DFT results

Zn2Ge [Fm-3m] / LDA / B<sub>0</sub> 80 GPa
Rb2MnI4 [I4/mmm], -1.5% biaxial strain in the (001) plane / M06-SX / maximum site-projected spin moment 4.565 Bohr magnetons
Co<sub>2</sub>Si<sub>2</sub>Ge [P-3m1, no. 164] / HSE12 (remark: without LO-TO splitting) / highest-frequency Γ mode without LO–TO splitting 423 cm⁻¹
arsenic triselenide (As<sub>2</sub>Se<sub>3</sub>) [C2/m, no. 12], -1% uniaxial strain along [010] / rVV10 / energy difference ΔE with respect to the unstrained lattice 0.621 meV per atom / tension-positive uniaxial stress -0.797 GPa
Zr<sub>5</sub>HfC [Cm, no. 8] / LDA (remark: doubtful: it includes the strain energy of another functional's geometry) / excess enthalpy over a mechanical mixture of P-31m Hf<sub>6</sub>C and P-31m Zr<sub>6</sub>C 3.060 meV per atom
GaMn<sub>2</sub>AgTe<sub>4</sub> [I-42m, no. 121] / LDA (remark: doubtful: it includes the strain energy of another functional's geometry) / formation energy 0.10 eV atom⁻¹
Mg3Si2 [P4/mbm] / r²SCAN / atomic volume 19.0 Å³ per atom
RbAs [Cmcm, no. 63], on the lattice of CsAs / TASK / density of states within about 0.2 eV of the Fermi energy 0.442 states/eV per atom
In<sub>3</sub>P<sub>2</sub> [P-3m1, no. 164] / SOGGA11 / atomic volume 24.1 Å³ per atom
Sn<sub>7</sub>Ge<sub>6</sub>Pb<sub>3</sub> [Pm, no. 6] / r²SCAN / mass density 6.219 g/cm^3 / mean nearest-neighbour (NN) spacing 2.644 Å / lattice parameter along the a axis 6.324 Å / lattice parameter b 4.467 Å / lattice parameter c 17.85 Å / β angle of the conventional unit cell 90.01 deg
AuNi<sub>4</sub> [C2/m, no. 12] / r2SCAN+rVV10 / net magnetization 0.59 μB/atom
CrCu<sub>2</sub>S<sub>4</sub> [P-42m, no. 111], +1% biaxial strain in the (001) plane / r2SCAN+rVV10 / theoretical E<sub>g</sub> (direct) 0.584 eV
TaVCu6Zn4 [I4/mmm] / SCAN (remark: doubtful: it includes the strain energy of another functional's geometry) / excess enthalpy over a mechanical mixture of P4/mmm TaCu<sub>3</sub>Zn<sub>2</sub> and P4/mmm VCu<sub>3</sub>Zn<sub>2</sub> -2.008 meV per atom
LiFe2IO6 [R3] / HSE06 / theoretical band-gap energy 3.12 eV
MgHgZn2Te4 [I-42m] / r²SCAN / atomic volume 31.5 Å³ per atom
MnCa<sub>2</sub>O<sub>3</sub> [Immm, no. 71] / r²SCAN / density of states within about 0.2 eV of the Fermi energy 0.112 states/eV per atom / spin polarization ratio near the Fermi energy 6.30 % / maximum site-projected spin moment 3.105 Bohr magnetons
A15 Cr<sub>3</sub>Ge, -4.5% biaxial strain in the (111) plane / CHGNet 0.3.0 (machine-learned potential) / energy difference ΔE with respect to the unstrained lattice 31.51 meV per atom / ⟨σ<sub>∥</sub>⟩ (tension positive) -9.597 GPa
K<sub>4</sub>FrBr<sub>5</sub> [Immm, no. 71], +3.6% uniaxial strain along [010], other dimensions held / PBEsol (remark: without LO-TO splitting) / highest-frequency Γ mode without LO–TO splitting 138 cm⁻¹
Ge<sub>2</sub>As<sub>2</sub>Te<sub>5</sub> [P-3m1, no. 164], -2.25% uniaxial strain along [11-20] / HSE06 (remark: doubtful) / theoretical band-gap energy 0.41 eV
Hg<sub>2</sub>ZnAu<sub>6</sub>Pt<sub>3</sub> [Cmm2, no. 35] / r2SCAN+D3(BJ) / formation energy -0.05 eV atom⁻¹
Pd<sub>3</sub>ZnY<sub>2</sub> [R-3m, no. 166] / HISS / lowest optical phonon frequency at Γ (imaginary shown as negative) 56.86 cm⁻¹
CaRb<sub>2</sub>Br<sub>2</sub>I<sub>2</sub> [I4/mmm, no. 139] / rev-vdW-DF2 (remark: doubtful) / hole effective mass (harmonic mean over directions) 1.624 m_e
VTi<sub>3</sub>Zr<sub>2</sub>O<sub>2</sub> [Imm2, no. 44], -2.4% uniaxial strain along [010] / PBEsol+DMFT / largest persistent d-electron local moment in the paramagnet 0.364 Bohr magnetons / largest instantaneous d-shell magnetic moment 1.943 Bohr magnetons / effective mass enhancement 1.231
ScCsGeBr<sub>6</sub> [P312, no. 149], at 2 GPa / r²SCAN / lowest optical phonon frequency at Γ (imaginary shown as negative) -26.27 cm⁻¹ / mean high-frequency relative permittivity 3.853 / isotropically averaged refractive index n(λ → ∞) 1.963
Zn<sub>3</sub>IrBa [I4mm, no. 107] / PET-OMAD-S (machine-learned potential) (remark: doubtful: it relaxed to a cell whose proportions differ from the given one's by over 8%) / lowest optical phonon frequency at Γ (imaginary shown as negative) 61.25 cm⁻¹
Sn<sub>4</sub>PbMgS<sub>6</sub> [P2/m, no. 10] / MACE-MPA-0 (machine-learned potential) / formation energy -0.56 eV atom⁻¹
NiVTa<sub>2</sub> [P4/mmm, no. 123] / PBEsol / Debye temperature Θ<sub>D</sub> from the average sound velocity 290.9 K
TiZrAl<sub>4</sub>O<sub>10</sub> [Amm2, no. 38] / r2SCAN+D3(BJ)-ATM / atomic volume 10.6 Å³ per atom
Ag3TiF7 [Cm] / HSE06 / atomic volume 14.8 Å³ per atom
Er<sub>2</sub>SbO<sub>2</sub> [I4/mmm, no. 139] / SevenNet-l3i5 (machine-learned potential) / B<sub>0</sub> 74 GPa
NiPt<sub>2</sub>CoSi<sub>2</sub> [R3m, no. 160], +1.5% biaxial strain in the (0001) plane / r²SCAN / atomic volume 13.7 Å³ per atom
AgPdSrBa [Amm2, no. 38] / LAK / theoretical band-gap energy 0.00 eV